Within r2SCAN, a Ga atom (bonded to 5 O; 3.28 Å from the defect) at an O vacancy holding one H (charge -1; as H on metal; the missing O was bonded to 1 In, 2 Ga and 1 Zn; nearest metals Ga at 1.7 Å, Zn at 2.1 Å, In at 2.3 Å, Ga at 2.6 Å and Ga at 3.4 Å) in amorphous In-Ga-Zn oxide (In:Ga:Zn = 1:4:1) (remark: not checked against measurements; a learned potential made the glass; metals trap two of the electrons, and in HSE06 such forms are almost never as stable as charge +1; includes a lasting rearrangement of the glass; without the cell's charged background, about 0.2 eV higher per unit of positive charge; with the core hole its sign may differ) is found to have an initial-state gallium 1s core-electron binding energy minus its mean value in the film without defects of -0.02 eV and an initial-state gallium 1s core-electron binding energy minus that of the same atom without the defect of 0.06 eV.
Within HSE06 + one-dimensional multiphonon theory, C on O's site next to a vacancy of O in monoclinic HfO2 [P21/c] (on the O site with 3 Hf neighbours at a mean 2.08 Å and the O site with 3 Hf neighbours at a mean 2.08 Å, net spin 1 μB at charge +3 and 0 μB at charge +2, in a metastable form at charge +2) (remark: it has rearranged away from the named sites; one charge is never the lowest (negative U); other routes probably dominate; depends on where the coupling is taken; such values missed their lab check badly, and real capture can be far faster) is found to have a direct non-radiative multiphonon capture cross-section for electrons at room temperature, defect initially in charge state +3 of 7.9e-22 cm², a direct non-radiative multiphonon capture cross-section for electrons at 150 K, defect initially in charge state +3 of 1.3e-22 cm², a direct non-radiative multiphonon capture cross-section for electrons at 450 K, defect initially in charge state +3 of 6.8e-21 cm², a direct multiphonon electron capture coefficient at room temperature for the defect in charge state +3 of 7.4e-15 cm³/s and a thermal activation energy of σn near 300 K, electron capture at q = +3 of 0.11 eV.
Mo(100) slab, initially bare, with Br surface coverage of 7.6 atoms per square nanometre (0.79 nm² cell) was studied in RPBE//r2SCAN+rVV10 (remark: r2SCAN+rVV10 missed its lab check on level shifts; r2SCAN+rVV10's magnetism here may be an artefact), where its WF equals 4.36 eV and its ΔΦ relative to the unmodified surface equals 0.45 eV.
Mg at the Σ3 (112)[11̄0] CTB in BCC W (substituting for W, 1.36 solute atoms per nm²) was studied in LAK + Landauer transport (remark: the same calculation in r2SCAN missed its lab check on pure metals' clean boundaries; the functionals differ widely on the added resistance; may not be converged), where its ΔRA relative to the clean boundary equals 0.33 fΩ m², its area-specific resistance equals 1.43 fΩ m², its average electron reflection coefficient equals 51.2 % and its area-normalized Landauer conductance equals 0.3570 ×10¹⁵ S/m².
gaseous ReOF5 (name: pentafluorooxorhenium) was studied in G0W0@ωB97X-D3(BJ)//ωB97X-D3(BJ) (remark: not checked against measurements), where its ionization energy of occupied level 13, counted from the highest, degenerate levels grouped equals 38.5 eV.
A Zn atom (bonded to 5 O; 3.79 Å from the defect) at an O vacancy (charge 0; the missing O was bonded to 2 In and 2 Zn; nearest metals In at 1.5 Å, Zn at 1.8 Å, Zn at 2.2 Å, Ga at 3.0 Å and In at 3.1 Å) in amorphous In-Ga-Zn oxide (In:Ga:Zn = 1:1:4) was studied in HSE06 on r2SCAN geometries (remark: such values missed their lab check; a learned potential made the glass), where its C_Q(⁶⁷Zn) equals -28.5 MHz.
Within r2SCAN+rVV10, the band of the antisymmetric deformation of CH3 bonded to O (6 modes per cell) at the reacting site after the step O-H* + Si(nPr)(OMe)3 → O-Si(OMe)3* + C3H8 on Q³ α-cristobalite SiO₂(101) surface (4.9 SiOH nm⁻²) (1.6 nm² cell) (remark: such values missed their lab check in r2SCAN+rVV10; the product may have lower forms) is found to have an intensity-weighted harmonic frequency ΣI_iω_i/ΣI_i of 1488 cm⁻¹ and a harmonic wavenumber after deuteration (H → D) of 1072 cm⁻¹.
Within PBEsol on r2SCAN geometries, the recoil ejection of Si from the surface of Si(100)-(2×1), with one NH2 and one H on each dimer, and every NH2 on the same side of the row (kick along the outward normal to the Si atom, which has 4 Si-Si bonds to the surface and lies 3.49 Å below the highest atom, 1.18 nm² cell at 0 K) (remark: the same calculation in r2SCAN missed its lab check on differences between elements' cohesive energies) is found to have a rigid dissociation energy for loss of neutral Si (no atoms relaxed) of 8.99 eV.
the surface reaction CH₂_ads → CH_ads + H_ads on single-crystal Rh(100) was studied in rev-vdW-DF2 (remark: not checked against measurements), where its reaction energy at infinite separation of the adsorbed species equals -0.77 eV.
The C–Si complex (CAl–SiAl) in sapphire (aluminum(III) oxide) (charge +1, C3 symmetry, atom: the defect's C, with 3 O as neighbours) was studied in r2SCAN, where its on-site force constant along the stiffest axis (all other atoms fixed) equals 41.9 eV/Å², its on-site IFC (intermediate axis, other atoms fixed) equals 41.6 eV/Å² and its on-site IFC (softest axis, other atoms fixed) equals 14.9 eV/Å².
Within r2SCAN+rVV10, the etch step XeF2(g) → F (on 1 Si) + XeF (on 1 C) (XeF2 breaking its Xe-F bond) on bare 4H-SiC(11-20) (1.07 nm² cell) (remark: not checked against measurements; no saddle was found) is found to have an activation energy referenced to the starting configuration of the path of 0.00 eV.
A Cd-for-W substitution (CdW) in WN (tungsten mononitride) [Pm3̄m] was studied in RPBE on r2SCAN geometries (remark: not checked against measurements), where its dissolution energy of Cd with elemental bulk Cd and W as reference states equals 4.24 eV.
Within PBEsol ΔSCF on r2SCAN+rVV10 geometries, a Cl atom (bonded to 2 Zn of the surface) of reacted SiMe3Cl (split into C3H9Si (on F) and Cl (on Zn)) on fluorinated wurtzite ZnO(10-10), with 11.9 F per nm² (coverage 0.75 per nm²) (remark: its lab check passed, but had no case like this; the surface is metastable, as it has a lower form; other products may be lower) is found to have a Cl 2p3/2 binding energy (referenced to the vacuum level of the adsorbate-free surface, calibrated to one measured line) of 205.10 eV.
An O atom (bonded to 3 In at 2.06 to 2.10 Å) in glassy In₂O₃ (defect-free, quenched sample 5) was studied in HSE06 on r2SCAN geometries (remark: such values missed their lab check; a learned potential made the glass), where its ¹⁷O QCC (C_Q) equals 5.53 MHz.
Within PBEsol (partly with r2SCAN force constants) + T-matrix and Boltzmann transport, a Cr-for-Ga substitution (CrGa) in beta-gallium sesquioxide (octahedral Ga site, charge +1, 2 unpaired electrons, no free-carrier scattering, 1e20 defects/cm³) (remark: the same calculation in r2SCAN missed its lab check on dopants that give free carriers; the defect's scattering is probably a little low; leaves out scattering by the defect's spin or reorientation; the change in the bonds probably reaches beyond the atoms calculated; the longest shear waves are probably too slow; sensitive to a small gap between the defect's levels) is found to have an average inverse phonon lifetime due to defects at 1 THz of 0.42 ns⁻¹.
The reaction Hf-O + HBr → Hf-Br + H-O of one molecule with one Hf-O bond in Hf₂Si₂O₅N₂ with an amorphous structure (at one 1.97 Å bond picked as typical, with the attacked Hf bonded to 4 O and 2 N, and the leaving O to 2 Hf at an angle of 132° to the bond, before the molecule comes) was studied in r2SCAN+rVV10 (remark: a learned potential made the glass), where its Bader charge on Hf at the site of attack equals 2.56 e and its AIM charge on the departing oxygen atom equals -1.23 e.